Mg2Zn2Se3Te (space group Cm), substitutional Sb impurity at the Se site (next to 1 Mg and 3 Zn), 1 in 12 by HSEsol → calculated widest gap near the Fermi level 1.338 eV, calculated gap between filled and empty levels 0.784 eV, net spin moment of the cell 1 μB, largest spin moment on one atom 0.393 μB
RaWF6 (space group R-3m) by HSE06 → calculated smallest direct gap 1.608 eV
Ta2MnFe (space group Fm-3m) by mBEEF → density of states within about 0.2 eV of the Fermi level 0.622 states/eV per atom, mean Fermi velocity 3.447 10⁵ m/s, spin polarisation near the Fermi level 66.29 %, largest spin moment on one atom 1.579 μB
NaBa3SbO6 (space group R-3c), neutral antisite Na on the Sb sublattice, 44-atom cell, from the pure elements by PET-OMat-S+D3(BJ) (machine-learned potential) → defect formation energy 8.03 eV
Hf2Sn2S7Se (space group Pm), neutral S-site vacancy (site 7 of 7), 24-atom cell by rVV10 (remark: doubtful) → net spin moment of the cell 0.218 μB, largest spin moment on one atom 0.032 μB
TiNbW2N4 (space group Amm2), neutral W vacancy (site 1 of 2), 24-atom cell by r2SCAN+SOC → density of states within about 0.4 eV of the Fermi level 0.235 states/eV per atom
MgYTl (space group P-62m), (10-10) slab, 19.4 Å film by r2SCAN → work function 3.42 eV
Sn2Si5C6Ge (space group R3m), substitutional B impurity at the C site (site 4 of 6), 1 in 18 by PET-OMat-S (machine-learned potential) → substitution energy -0.16 eV